Computed values

PET-OMat-S (machine-learned potential) predicts that CdHg4Se3Te2 (space group Imm2, #44) (remark: without LO-TO splitting) has a top zone-centre optical mode of 156 cm^-1.
PBEsol+DMFT predicts that a neutral v_Cl center (site 4 of 6) in MoNCl3 (space group P-1, #2) (supercell of 40 atoms) has a maximum long-time d-shell magnetic moment in the paramagnetic phase of 0.679 Bohr magnetons and a largest instantaneous d-electron local moment of 1.742 Bohr magnetons.
OFR2 gives RhPt3Sb8 (space group R-3) a D(E) averaged from about 0.4 eV below to about 0.4 eV above EF of 0.385 states/eV per atom.
Measurements on undoped CdSe (phase not stated) find a band gap of 1.74 eV (bulk, direct). PBEsol+D3(BJ) gives a neutral v_Cd center (site 1 of 3) in CdSe (space group R3m, #160) (supercell of 42 atoms) a calculated largest spacing between adjacent energy levels near the Fermi level of 0.598 eV and a calculated occupied-unoccupied gap of 0.000 eV.
hybrid DFT (HSE06) predicts that a Fe_Zn center in Ba2ZnO3 (space group C2/c, #15) (1-in-4 replacement) has a length of lattice vector a of 5.835 Å, a lattice parameter b of 11.41 Å, a c of 12.59 Å, an average of the 4 shortest interatomic distances from the doping site of 2.001 Å and a relative change in volume per atom of -0.122 %.
When undoped In2S3 (I41/amd) is measured, the band gap is 2.1 eV. hybrid DFT (HSE06) gives an As_In center in ε-In2S3 (1-in-12 replacement) a calculated largest spacing between adjacent energy levels near the Fermi level of 1.460 eV and a calculated occupied-unoccupied gap of 1.460 eV.
r²SCAN+rVV10 gives the (10-10) surface of wurtzite CdTe (space group P63mc) (4.0 Å film) (remark: doubtful: it includes the strain energy of another functional's geometry) a surface energy per unit area of 0.3 J/m².
DFT-PBEsol predicts that GeTiO4 (space group Pmmm) has an E_form of -2.4 eV atom⁻¹.
SevenNet-0 (machine-learned potential) predicts that LuY2Fe3Co6 (space group R-3m) has a bulk modulus B of 97 GPa.
DFT-PBEsol gives Ti8CoRhAl6 (space group P1) a V/N of 15 Å³ per atom.
DFT-PBEsol predicts that a neutral v_Ag center (next to 12 Ag) in Ag7Al (space group C2/m, #12) (silver-rich, 32 atoms/cell) has an E_f of 1.0 eV.
hybrid DFT (HSE06) predicts that CrGaSe3 (space group Cmc21) (remark: doubtful: the run may have ended in a false, metastable or unconverged electronic or spin state) has a calculated energy gap of 1.1 eV.
BEEF-vdW gives a (100)-oriented surface of Ti2C (space group Pnma, #62) (thickness t = 5.0 Å) a D(E) averaged from about 0.2 eV below to about 0.2 eV above EF of 0.887 states/eV per atom.
DFT (r2SCAN) predicts that Ti2NbTa2C5 (space group R-3m, #166) has a D(E) averaged from about 0.4 eV below to about 0.4 eV above EF of 0.282 states/eV per atom.
DFT (r2SCAN) predicts that a (100)-oriented surface of In6PSb5 (space group C2, #5) (thickness t = 13.6 Å) has a surface energy per unit area of 0.4 J/m².
r²SCAN+rVV10 gives a (111)-oriented surface of Ti2Rh6B (space group Fm-3m, #225) (thickness t = 9.0 Å) a surface energy per unit area of 2.8 J/m².
DFT (r2SCAN) predicts that Cd5STeSe3 (space group Pm, #6) has a V/N of 29 Å³ per atom.
DFT (r2SCAN) predicts that a Ni_V center in CaV2O4 (space group Cmcm, #63) (1-in-12 replacement) (remark: doubtful) has a D(E) averaged from about 0.4 eV below to about 0.4 eV above EF of 0.352 states/eV per atom, a spin polarization around the Fermi energy of 81.01 %, a total magnetic moment per cell of 19.12 Bohr magnetons and a maximum site-projected spin moment of 1.655 Bohr magnetons.
vdW-DF2 predicts that a neutral Ga_Sc center in Sc2In3GaN6 (space group C2/m, #12) (supercell of 36 atoms) (remark: doubtful: the cells may differ in a second way, such as a distortion that only some of them made, so their differences needn't come from the stated change) has a calculated largest spacing between adjacent energy levels near the Fermi level of 0.435 eV and a calculated occupied-unoccupied gap of 0.435 eV.
DFT (LDA) predicts that a neutral Ti vacancy in TiAl5 (space group Cmmm) (36-atom cell, Al-rich) (remark: doubtful: it includes the strain energy of another functional's geometry) has an E_f of 0.2 eV.
DFT-PBEsol predicts that SrPtZn (space group P6_3/mmc, #194) has an E_form of -0.6 eV atom⁻¹.
PET-MAD-S 1.6 (machine-learned potential) predicts that Hf2ZrVN4 (space group R3m, #160) has an E_form of -1.7 eV atom⁻¹.
DFT (r2SCAN) gives a neutral Ba_Pd center in BaPdP (space group P-6m2, #187) (24-atom supercell, referenced to the pure elements) an E_f of 2.0 eV.
DFT (LDA) predicts that a neutral v_Cu center (10-fold site) in Co3Cu3Al8 (space group P-1, #2) (28-atom supercell, referenced to the pure elements) (remark: doubtful: it includes the strain energy of another functional's geometry) has an E_f of 1.1 eV.
HISS predicts that the (110) surface of Sc2PdAu (space group P4/mmm) (4.7 Å film) (remark: doubtful: it includes the strain energy of another functional's geometry) has a surface energy per unit area of 1.2 J/m².
DFT (r2SCAN) gives B7P3As2Sb2 (space group R3m) a length of lattice vector a of 3.411 Å and a c of 58.55 Å.
WC gives a S_C center (site 2 of 2) in TiMoC (space group R3m, #160) (1-in-8 replacement) (remark: doubtful: it includes the strain energy of another functional's geometry) a substitutional energy of 0.5 eV.
DFT-PBEsol predicts that the (110) surface of Hf3MoRu2 (space group P4/mmm) (4.5 Å film) has a D(E) averaged from about 0.2 eV below to about 0.2 eV above EF of 0.826 states/eV per atom.
DFT-PBEsol gives a neutral La_Mg center in MgLa2YO (space group P4/mmm, #123) (40-atom supercell, referenced to the pure elements) an E_f of 0.6 eV.
r²SCAN+D3(BJ) predicts that TaNb2WS8 (space group P-6m2, #187) has a D(E) averaged from about 0.4 eV below to about 0.4 eV above EF of 0.507 states/eV per atom.
In experiments on bulk ZnO (P63mc), the band gap is 3.2 eV (300 K). HSEsol gives a (110)-oriented surface of ZnO (space group I4/m, #87) (thickness t = 17.4 Å) a calculated energy gap of 2.8 eV.
optPBE-vdW gives a (11-20)-oriented surface of TaNb2VN4 (space group P3m1, #156) (thickness t = 4.3 Å) (remark: doubtful: the cells may be in different spin or electronic states, so their differences needn't come from the stated change) a D(E) averaged from about 0.2 eV below to about 0.2 eV above EF of 0.825 states/eV per atom.